BaNbO6RbTi (P4mm); r2SCAN+rVV10 with independent particles and HSE06's gap; variation of the optical absorption onset with polarisation 0.47 eV; electronic contribution to the relative permittivity at the independent-particle level 4.97; maximum theoretical power conversion efficiency (PCE) of a solar absorber layer 500 nm thick 1.2 %; α(589 nm) 0.00 per μm
Sc6SeO12 (R-3); HSE06; lattice thermal conductivity along the a axis at 300 K from the Boltzmann transport equation with HSE06 5.45 W/(m K); bb component of the lattice thermal conductivity tensor at 300 K (BTE with HSE06 force constants) 5.45 W/(m K); HSE06 lattice thermal conductivity κ_lat in the c direction at 300 K from the phonon Boltzmann equation 6.85 W/(m K); phonon mean free path at 50% cumulative lattice thermal conductivity at 300 K (BTE, HSE06) 29.4 nm; isotropic average of κl at 300 K in the absence of isotopic disorder (HSE06 Boltzmann transport calculation) 5.93 W/(m K); four-phonon scattering fraction for heat-carrying phonons at 300 K (BTE, HSE06) 15.0 %
Cr3VO6 (R-3); r2SCAN+U+rVV10; bulk modulus B 236 GPa
AlNiO6PrSr (R3); a learned potential, on a structure that the potential relaxed and DFT didn't; volume after relaxation with a machine-learning interatomic potential instead of DFT 10.49 A^3/atom; energy of formation ΔEf from a machine-learned interatomic potential at the geometry optimized with that potential rather than DFT -2.750 eV/atom; energy relative to competing phases from a machine-learning potential, on a geometry optimized with the potential but not with DFT 81 meV per atom
GaO9V3 (C2/c); r²SCAN; ΔEf -2.40 eV/atom
HfO4Sn (P2/c), wavelength: 193, thickness: 2000, diameter: 80, bias: 5, gap: HSE06, bands: semilocal; a photodiode's simulation (drift-diffusion, with HSE06's gap and AMSET on r2SCAN's bands); photodiode 3 dB bandwidth 5.57 GHz; quantum efficiency η at λ = 193 nm 100 %; bandwidth-efficiency product (BEP) 5.57 GHz; saturation current density J_sat 732.8 A/cm²
HSTm (P-6m2), temperature: 300; r²SCAN; lattice contribution to the c-axis thermal conductivity at 300 K from Boltzmann transport theory at the r2SCAN level 22.37 W/(m K)
Er2O5V (Pnma), temperature: 300; Boltzmann equation in PET-OMat, on a structure that the potential relaxed and DFT didn't; MLIP-predicted mean relative line width of the phonon modes at 300 K from the Peierls-Boltzmann equation 2.37 %; coherence fraction κC/κL at 300 K (MLIP, BTE) 7.67 %; relative weight of the four-phonon channel in the scattering of phonons that carry heat, from MLIP-based Boltzmann transport at 300 K 3.9 %; Λ50 at 300 K (phonon BTE, MLIP) 49.5 nm
ZnPtTeO6 (P42nm), (100) surface; r²SCAN; surface formation energy 1.47 J m⁻²
AsP (Pnma); r2SCAN+D4; bulk modulus B 33 GPa
Ba2LaAs2Cl (Pmmn); HSE06; ω_max(Γ) in HSE06 without LO-TO splitting 185 cm-1; maximum IR mode intensity calculated with HSE06 491 km/mol per formula unit; ΣI_IR/V (all modes, HSE06) 9.17 km/mol per Å³; HSE06-calculated ratio of the strongest infrared line's strength to the summed strength of all lines 26 %; wavenumber of the most intense infrared band calculated with HSE06 122 cm-1
K6MgCl8 (P63/mmc); DD-RSH-CAM; calculated DD-RSH-CAM direct–fundamental gap difference Eg,dir − Eg 0.02 eV
CaO6TeTi (P312), (10-11) face; r²SCAN (remark: may be polar); surface formation energy 1.04 J m⁻²
Cu5Zn2Al5 (R-3m); r²SCAN; ratio of the two largest principal plasma energies (smaller/larger) 1; solar-weighted absorptance of a planar surface 32 %; visible light transmittance of a film 10 nm thick 19 %; negative of the ratio of the real to the imaginary part of the permittivity at 532 nm 0.26; optical reflectivity at a wavelength of 532 nm 60 %; polarization-dependent reflectance difference (532 nm) 12 points
BiSe3Y4 (Pm-3m); r2SCAN+rVV10; ratio of the two largest principal plasma energies (smaller/larger) 1; solar-weighted absorptance of a planar surface 47 %; visible light transmittance of a film 200 nm thick 2 %; negative of the ratio of the real to the imaginary part of the permittivity at 555 nm 0.00; optical reflectivity at a wavelength of 555 nm 14 %; polarization-dependent reflectance difference (555 nm) 0 points
As3Ni3Sr (Pm-3); r²SCAN; total magnetic moment per atom 0.00 μ_B/atom